Computed values

Q: What does r2SCAN+rVV10 give for LiAgO2 (space group Cm)?
A: The calculated smallest valence-to-conduction band separation at the same k-point is 1.19 eV.

Q: What does HSE give for cubic perovskite rubidium tin bromide (space group Pm-3m, no. 221)?
A: The calculated smallest valence-to-conduction band separation at the same k-point is 0.64 eV.

Task: estimate the r²SCAN result for CsPbO(CO3) (space group P1).
Answer: calculated smallest valence-to-conduction band separation at the same k-point 1.13 eV

Task: estimate the HSE result for NaSrSb (space group P-62m, no. 189).
Answer: calculated smallest valence-to-conduction band separation at the same k-point 1.58 eV

Task: estimate the r2SCAN+U result for manganese(II) oxide (MnO) (space group R3m, no. 160).
Answer: calculated smallest valence-to-conduction band separation at the same k-point 1.03 eV

Task: estimate the HSE result for Cu3AgP8 (space group P-1, no. 2).
Answer: calculated smallest valence-to-conduction band separation at the same k-point 1.58 eV and theoretical density 4.48 g/cm³

Task: estimate the HSE result for alpha-Y2Si2O7 (space group P-1).
Answer: calculated smallest valence-to-conduction band separation at the same k-point 6.68 eV

Q: What does HSE give for CsCrF3 (space group I4/mcm, no. 140)?
A: The calculated smallest valence-to-conduction band separation at the same k-point is 4.31 eV.

Q: What does r2SCAN+U give for TiTcO4 (space group C2/m, no. 12)?
A: The calculated smallest valence-to-conduction band separation at the same k-point is 1.12 eV.

Task: estimate the r2SCAN+U result for V2ReBr8 (space group P2, no. 3).
Answer: calculated smallest valence-to-conduction band separation at the same k-point 0.81 eV

Task: estimate the HSE result for Cu3BeI5 (space group P1).
Answer: calculated smallest valence-to-conduction band separation at the same k-point 3.37 eV

Q: What does HSE give for ordered VI0.5Br1.5 (space group Pc, no. 7)?
A: The calculated smallest valence-to-conduction band separation at the same k-point is 3.41 eV.